Computed values

Calculations on Cd3Hg2Te5 (R3m) with DFT (PBEsol) yield a volume per atom of 34.3 Å3/atom.